monoclinic Bi$_{4}$FeAl$_{7}$O$_{18}$ (bismuth iron aluminum oxide) (P2, #3) / DFT-r2SCAN / maximum site-projected spin moment: 4.140 Bohr magnetons